MgGeP2 [I-42d], Au substituting for Ge, 1 in 8
functional: DFT-LDA
remark: doubtful: it includes the strain energy of another functional's geometry
substitution energy E_sub: 2.18 eV

Sr2CaCu2 [P4/mbm], neutral Cu vacancy, 30-atom cell
functional: r²SCAN+D3(BJ)-ATM
density of states within about 0.4 eV of the Fermi energy: 0.655 states/eV per atom

MgCN2 [I-42d], B-on-C substitution (BC), 1 of 8 replaced
functional: DFT-LDA
net μ_spin per cell: 1 μ_B
largest atomic spin magnetic moment: 0.274 μ_B

AsNbO4 [P21], neutral O vacancy (VO) (site 2 of 4), cell size N_atoms = 24
functional: GW (G₀W₀@r²SCAN)
calculated widest band gap in the vicinity of the Fermi level: 3.054 eV
calculated energy of the lowest unoccupied state relative to the highest occupied state: 3.054 eV

Pd-Cu-In compound Pd2CuIn4 [R-3m], (10-11) facet, film thickness 7.3 Å
functional: GGA-PBEsol
E_surf: 0.81 J m-2

CdBeZnHgTe4 [I-4]
functional: r²SCAN
cell volume per atom: 29.8 Å³ per atom

YScMn2CSi2 [Cm]
functional: HSE
remark: doubtful: it includes the strain energy of another functional's geometry
ΔEf: -0.34 eV per atom

HfSSe [C2/m], sheet, 5 layers
functional: mTASK
calculated Eg: 1.62 eV

Au-In-Bi compound Au3InBi2 [Cmcm]
functional: PET-OMat-S (machine-learned potential)
compression modulus: 68 GPa

Zr4GeC2S [P-6m2]
functional: GGA-PBEsol
density of states within about 0.2 eV of the Fermi energy: 0.340 states/eV per atom
arithmetic mean of the Voigt and Reuss shear moduli: 109.5 GPa
aggregate Young's modulus Y (VRH): 269.5 GPa
second-order elastic constant C11: 291.1 GPa
second-order elastic constant C12: 93.26 GPa
second-order elastic constant C13: 107.4 GPa

Co-Cu-Al compound CoCu6Al [R-3m]
functional: EAM (force field)
cell volume per atom: 12.7 Å³ per atom

Mg-Ru-Sn compound Mg2Ru2Sn [P4/mbm], (100) facet, film thickness 13.2 Å
functional: r²SCAN+SOC
density of states within about 0.2 eV of the Fermi energy: 0.836 states/eV per atom

Ba2CaB2Se6 [C2/m]
functional: r²SCAN
cell volume per atom: 27.7 Å³ per atom

Ca3Ag2F8 (calcium silver fluoride) [P2/m], (100) facet, film thickness 6.7 Å
functional: DFT-LDA
electron affinity (EA): 4.25 eV

Bi2Si3O9 [P63/m], Ti substituting for Bi, 1 in 4
functional: HSE
calculated widest band gap in the vicinity of the Fermi level: 3.388 eV
calculated energy of the lowest unoccupied state relative to the highest occupied state: 3.388 eV
net μ_spin per cell: 1 μ_B
largest atomic spin magnetic moment: 0.867 μ_B

Y-Pd-Zn compound YPdZn4 [F-43m], Fe-on-Pd substitution (FePd), 1 of 4 replaced
functional: GGA-PBEsol
density of states within about 0.4 eV of the Fermi energy: 0.451 states/eV per atom
spin polarization near the Fermi level: 11.32 %
net μ_spin per cell: 0.871 μ_B
largest atomic spin magnetic moment: 1.444 μ_B